We ran r2SCAN+rVV10 on an O atom (in C5MoO5; bonded to C, and to Hf of the surface; one of 2 alike) of the adsorbed product of the step Mo(CO)6 → Mo(CO)5* + CO on hydroxylated monoclinic HfO2(-111), with 2.3 terminal OH and 2.3 bridging OH per nm² (coverage 0.76 per nm²) (remark: the product may have lower forms) and found that its bond distance R(O–C) is 1.16 Å, its bond length between adsorbate O and surface Hf is 2.49 Å and its z coordinate relative to the highest non-hydrogen atom of the slab without adsorbate is 0.6 Å.
We ran r2SCAN+rVV10 on an O atom (in C5H13O2Si; bonded to C and Si; accepting an H bond from O; one of 2 alike) of the adsorbed product of the step O-H* + Si(nPr)(OMe)3 → O-Si(nPr)(OMe)2* + MeOH on silanol-terminated SiO₂ (α-cristobalite, (101) face) with 4.9 single ≡Si–OH sites per nm² (θ = 0.61 nm⁻²) (remark: the product may have lower forms) and found that its bond distance R(O–C) is 1.43 Å, its bond distance R(O–Si) is 1.64 Å, its d(H···A) of the H-bond accepted from O is 1.86 Å and its z coordinate relative to the highest non-hydrogen atom of the slab without adsorbate is 1.4 Å.
We ran r2SCAN+rVV10 on an O atom (in CO2; bonded to C) of reacted CO2 (inserted into a surface Si-Si bond) on Si(100)-(2×1), with one H on each dimer atom (coverage 0.85 per nm²) (remark: other products may be lower) and found that its bond distance R(O–C) is 1.20 Å and its z coordinate relative to the highest non-hydrogen atom of the slab without adsorbate is 2.7 Å.
When an O atom (bonded to C, and to Mo of the surface) of intact adsorbed tricarbonyl(2,3-dimethylbutadiene)ruthenium on 0.5 ML O(3-fold hollow)/Mo(110)-(2×1) (θ = 0.89 nm⁻²) is calculated with r2SCAN+rVV10 (remark: at best metastable, as a reacted form is lower), the bond distance R(O–C) is 1.25 Å, the bond length between adsorbate O and surface Mo is 2.21 Å and the z coordinate relative to the highest non-hydrogen atom of the slab without adsorbate is 1.1 Å.